Simulation summary

| formula | case | functional | result |
|---|---|---|---|
| reactant complex (RC) of the protolysis MoCl2F3(g) + HF(g) → MoClF4(g) + HCl(g) | 2S+1 = 2 | ωB97X-D3(BJ) | ΔS(298 K, 1 bar) relative to separated reactants -130.7 J/(mol K); Hirshfeld fragment charge (first reactant) -0.12 e; spin density summed over the first reactant's atoms 0.99 |
| reactant complex of the gas-phase reaction Ru(dmbd)(CO)2 + Si(CH3)(OSiH3)3 → Ru(Si(OSiH3)3)(dmbd)(CH3)(CO)2 | singlet; second reactant: a molecular model of a methyl; surface modeled: a low-k organosilicate; dmbd: 2,3-dimethylbutadiene | ωB97X-D3(BJ) | ΔS(298 K, 1 bar) relative to separated reactants -219.2 J/(mol K); r(Ru–Si) for the extra bond linking the two reactants 2.40 Å; MBO of the extra Ru–Si bond between the two reactants 0.71; r(Ru–H) for the extra bond linking the two reactants 1.64 Å; MBO of the extra Ru–H bond between the two reactants 0.55; Hirshfeld fragment charge (first reactant) 0.20 e |
| reactant complex (RC) of the protolysis Al(C2H5)2I(g) + HI(g) → Al(C2H5)I2(g) + C2H6(g) | in the singlet electronic state | ωB97X-D3(BJ) | ΔS(298 K, 1 bar) relative to separated reactants -128.9 J/(mol K); Hirshfeld fragment charge (first reactant) -0.25 e |
| gas-phase BH2Br···AlH3 adduct formed prior to ligand exchange to BH3 and AlH2Br | in the singlet electronic state | ωB97X-D3(BJ) | ΔS(298 K, 1 bar) relative to separated reactants -142.1 J/(mol K); r(B–Al) for the extra bond linking the two reactants 2.18 Å; MBO of the extra B–Al bond between the two reactants 0.38; r(H–Al) for the extra bond linking the two reactants 1.76 Å; MBO of the extra H–Al bond between the two reactants 0.41; Hirshfeld fragment charge (first reactant) -0.21 e |
| reactant complex of the gas-phase abstraction Ru(CH3)Cp(CO)2 + CH3 → Ru(CH2)Cp(CO)2 + CH4 | 2S+1 = 2 | ωB97X-D3(BJ) | ΔS(298 K, 1 bar) relative to separated reactants -97.5 J/(mol K); Hirshfeld fragment charge (first reactant) -0.01 e; spin density summed over the first reactant's atoms 0.04 |
| product complex of the vapor-phase ligand redistribution SiH2F2 + AlH3 → SiH3F + AlH2F | in the singlet electronic state | ωB97X-D3(BJ) | ΔS(298 K, 1 bar) relative to separated reactants -131.6 J/(mol K); r(F–Al) for the extra bond linking the two reactants 1.99 Å; MBO of the extra F–Al bond between the two reactants 0.34; Hirshfeld fragment charge (first reactant) -0.05 e |
| entrance-channel complex of the gas-phase YCl3 + SiH2Cl2 → Y(SiHCl2)Cl2 + HCl silylation | in the singlet electronic state | ωB97X-D3(BJ) | ΔS(298 K, 1 bar) relative to separated reactants -159.0 J/(mol K); r(Y–Cl) for the extra bond linking the two reactants 2.90 Å; MBO of the extra Y–Cl bond between the two reactants 0.24; Hirshfeld fragment charge (first reactant) -0.38 e |
| reactant complex of the gas-phase ligand exchange SiH(N(CH3)2)3 + BH3 → SiH2(N(CH3)2)2 + BH2N(CH3)2 | in the singlet electronic state | ωB97X-D3(BJ) | ΔS(298 K, 1 bar) relative to separated reactants -169.4 J/(mol K); Hirshfeld fragment charge (first reactant) 0.39 e |
| product complex of the gas-phase ligand exchange Ir(EtCp)(CO)2 + Al(CH3)3 → Ir(CH3)(CO)2 + Al(EtCp)(CH3)2 | in the singlet electronic state | ωB97X-D3(BJ) | ΔS(298 K, 1 bar) relative to separated reactants -196.8 J/(mol K); r(Ir–Al) for the extra bond linking the two reactants 2.44 Å; MBO of the extra Ir–Al bond between the two reactants 0.65; Hirshfeld fragment charge (first reactant) 0.15 e |
| post-reaction complex of the abstraction Ga(CH3)3 + O → Ga(CH2)(CH3)2 + OH in the gas phase | S = 1 | ωB97X-D3(BJ) | ΔS(298 K, 1 bar) relative to separated reactants -83.2 J/(mol K); r(Ga–O) for the extra bond linking the two reactants 1.81 Å; MBO of the extra Ga–O bond between the two reactants 1.08; Hirshfeld fragment charge (first reactant) 0.42 e; spin density summed over the first reactant's atoms 1.95 |
| reactant complex (RC) of the protolysis Al(CH3)ClF(g) + HF(g) → AlClF2(g) + CH4(g) | in the singlet electronic state | ωB97X-D3(BJ) | ΔS(298 K, 1 bar) relative to separated reactants -129.5 J/(mol K); Hirshfeld fragment charge (first reactant) -0.17 e |
| pre-reaction complex of the gas-phase protolysis NbBr5 + (CH3)2NNH2 → Nb(CH3N(CH3)NH)Br4 + HBr | in the singlet electronic state | ωB97X-D3(BJ) | ΔS(298 K, 1 bar) relative to separated reactants -176.6 J/(mol K); Hirshfeld fragment charge (first reactant) -0.19 e |
| reactant complex (RC) of the protolysis IrF6(g) + H2O2(g) → Ir(OOH)F5(g) + HF(g) | spin-3/2 state | ωB97X-D3(BJ) | ΔS(298 K, 1 bar) relative to separated reactants -141.6 J/(mol K); r(F–H) for the extra bond linking the two reactants 1.29 Å; MBO of the extra F–H bond between the two reactants 0.30; Hirshfeld fragment charge (first reactant) -0.36 e; spin density summed over the first reactant's atoms 2.00 |
| product complex of the gas-phase ligand exchange Al(CH3)F2 + Al(CH3)3 → Al(CH3)2F + Al(CH3)2F | in the singlet electronic state | ωB97X-D3(BJ) | ΔS(298 K, 1 bar) relative to separated reactants -187.7 J/(mol K); r(F–Al) for the extra bond linking the two reactants 1.84 Å; MBO of the extra F–Al bond between the two reactants 0.56; Hirshfeld fragment charge (first reactant) 0.00 e |
| reactant complex (RC) of the protolysis MoOF4(g) + H2O2(g) → MoO(OOH)F3(g) + HF(g) | in the singlet electronic state | ωB97X-D3(BJ) | ΔS(298 K, 1 bar) relative to separated reactants -147.5 J/(mol K); Hirshfeld fragment charge (first reactant) -0.11 e |
| the product complex of the gas-phase ligand exchange Rh(acac)(cod) + SiH3N(CH3)2 → Rh(N(CH3)2)(cod) + SiH3OC(CH3)(CHC(CH3)(O)) | singlet; acac: acetylacetonate, cod: 1,5-cyclooctadiene | ωB97X-D3(BJ) | ΔS(298 K, 1 bar) relative to separated reactants -202.2 J/(mol K); r(Rh–Si) for the extra bond linking the two reactants 2.63 Å; MBO of the extra Rh–Si bond between the two reactants 0.30; r(Rh–H) for the extra bond linking the two reactants 1.67 Å; MBO of the extra Rh–H bond between the two reactants 0.49; Hirshfeld fragment charge (first reactant) 0.15 e |
| reactant complex of the gas-phase oxidative addition NbHCp2 + SiH2Cl2 → NbH(SiH2Cl)Cp2Cl | S = 1 | ωB97X-D3(BJ) | ΔS(298 K, 1 bar) relative to separated reactants -148.1 J/(mol K); Hirshfeld fragment charge (first reactant) 0.07 e; spin density summed over the first reactant's atoms 1.97 |
| the reactant complex of the gas-phase ligand exchange Sn(CH3)4 + AlCl3 → Sn(CH3)3Cl + Al(CH3)Cl2 | singlet | ωB97X-D3(BJ) | ΔS(298 K, 1 bar) relative to separated reactants -151.1 J/(mol K); Hirshfeld fragment charge (first reactant) 0.30 e |
| reactant complex of the gas-phase abstraction Ru(dmbd)(CO)3 + Br → Ru(CH3C(CH2)C(CH2)CH2)(CO)3 + HBr | doublet; dmbd: 2,3-dimethylbutadiene | ωB97X-D3(BJ) | ΔS(298 K, 1 bar) relative to separated reactants -101.0 J/(mol K); r(Ru–Br) for the extra bond linking the two reactants 2.53 Å; MBO of the extra Ru–Br bond between the two reactants 0.81; Hirshfeld fragment charge (first reactant) 0.32 e; spin density summed over the first reactant's atoms 0.96 |
| pre-reaction complex of the gas-phase protolysis TiBr4 + CH3C(O)OH → Ti(CH3C(O)O)Br3 + HBr | in the singlet electronic state | ωB97X-D3(BJ) | ΔS(298 K, 1 bar) relative to separated reactants -145.0 J/(mol K); Hirshfeld fragment charge (first reactant) -0.20 e |
| an intermediate of the gas-phase ligand exchange Ru(Me-amd)2(CO)2 + BCl3 → Ru(Me-amd)Cl(CO)2 + BCl2N(C(CH3)(NCH3))(CH3) | singlet, with both the old and the new bonds; Me-amd: N,N'-dimethylacetamidinate | ωB97X-D3(BJ) | ΔS(298 K, 1 bar) relative to separated reactants -214.0 J/(mol K); Hirshfeld fragment charge (first reactant) 0.32 e |
| product complex of the vapor-phase ligand redistribution MoF5 + AlH(CH3)2 → MoHF4 + Al(CH3)2F | 2S+1 = 2 | ωB97X-D3(BJ) (ωB97X-V for some structures) | ΔS(298 K, 1 bar) relative to separated reactants -172.2 J/(mol K) |
| pre-reaction complex of the gas-phase protolysis NbF5 + CH3C(O)OH → Nb(CH3C(O)O)F4 + HF | in the singlet electronic state | ωB97X-D3(BJ) | ΔS(298 K, 1 bar) relative to separated reactants -163.7 J/(mol K); Hirshfeld fragment charge (first reactant) -0.20 e |
| precursor complex for gas-phase protolysis, Sn(N(CH3)2)4 + CH3OH → Sn(N(CH3)2)3(CH3O) + HN(CH3)2 | in the singlet electronic state | ωB97X-D3(BJ) | ΔS(298 K, 1 bar) relative to separated reactants -135.8 J/(mol K); Hirshfeld fragment charge (first reactant) 0.09 e |
| reactant complex of the gas-phase abstraction Sc(Me-amd)3 + CH3 → Sc(CH3NC(CH2)NCH3)(Me-amd)2 + CH4 | doublet; Me-amd: N,N'-dimethylacetamidinate | ωB97X-D3(BJ) | ΔS(298 K, 1 bar) relative to separated reactants -93.0 J/(mol K); Hirshfeld fragment charge (first reactant) -0.03 e; spin density summed over the first reactant's atoms 0.05 |
| product complex of the gas-phase abstraction Pt(MeCp)(CH3)3 + O → Pt(cyclo[C(CH2)CHCHCHCH])(CH3)3 + OH | S = 1 | ωB97X-D3(BJ) | ΔS(298 K, 1 bar) relative to separated reactants -101.9 J/(mol K); Hirshfeld fragment charge (first reactant) 0.18 e; spin density summed over the first reactant's atoms 1.05 |
| reaction intermediate for the protolytic cleavage RhF6 + HCl → RhClF5 + HF (gas phase) | quartet, whose only reacting bonds are the old Rh-F and the new H-F | ωB97X-D3(BJ) | ΔS(298 K, 1 bar) relative to separated reactants -101.5 J/(mol K); r(F–Cl) for the extra bond linking the two reactants 2.41 Å; MBO of the extra F–Cl bond between the two reactants 0.17; Hirshfeld fragment charge (first reactant) -0.24 e; spin density summed over the first reactant's atoms 2.12 |
| product complex of the vapor-phase ligand redistribution Ta(CH3O)5 + Si2H6 → TaH(CH3O)4 + CH3OSiH2SiH3 | in the singlet electronic state | ωB97X-D3(BJ) | ΔS(298 K, 1 bar) relative to separated reactants -186.9 J/(mol K); Hirshfeld fragment charge (first reactant) 0.03 e |
| reactant complex for gas-phase abstraction from Ga(C2H5)3 by CF3 to give Ga(CH3CH)(C2H5)2 and CHF3 | 2S+1 = 2 | ωB97X-D3(BJ) | ΔS(298 K, 1 bar) relative to separated reactants -152.6 J/(mol K); r(Ga–C) for the extra bond linking the two reactants 2.05 Å; MBO of the extra Ga–C bond between the two reactants 0.83; Hirshfeld fragment charge (first reactant) 0.27 e; spin density summed over the first reactant's atoms 0.98 |
| pre-abstraction complex for Nb(CH3O)5 + Cl → Nb(CH3O)4(HCHO) + HCl (gas phase) | 2S+1 = 2 | ωB97X-D3(BJ) | ΔS(298 K, 1 bar) relative to separated reactants -114.4 J/(mol K); r(Nb–Cl) for the extra bond linking the two reactants 2.48 Å; MBO of the extra Nb–Cl bond between the two reactants 0.77; r(O–Cl) for the extra bond linking the two reactants 2.61 Å; MBO of the extra O–Cl bond between the two reactants 0.15; Hirshfeld fragment charge (first reactant) 0.26 e |
| reactant complex of the gas-phase reaction Hf(MeCp)2(CH3)2 + Si(OH)(CH3)(OSiH3)2 → Hf(OSi(CH3)(OSiH3)2)(MeCp)(CH3)2 + MeCpH | singlet; second reactant: a molecular model of a silanol beside a methyl; surface modeled: a low-k organosilicate; MeCpH: 1-methylcyclopentadiene | ωB97X-D3(BJ) | ΔS(298 K, 1 bar) relative to separated reactants -203.7 J/(mol K); Hirshfeld fragment charge (first reactant) 0.05 e |
| reactant complex of the gas-phase reaction MoCp2 + SiH3NHSiH3 → MoH(N(SiH3)2)Cp2 | triplet; second reactant: a molecular model of an imide bridge; surface modeled: silicon nitride | ωB97X-D3(BJ) | ΔS(298 K, 1 bar) relative to separated reactants -147.8 J/(mol K); Hirshfeld fragment charge (first reactant) 0.07 e; spin density summed over the first reactant's atoms 1.97 |